In4Ga6ScAlN12 [Cm] was studied in HSE (remark: doubtful: it includes the strain energy of another functional's geometry), where its energy of mixing from In2Ga3AlN6 and In2Ga3ScN6 in the Pm structure equals 0.946 meV/atom.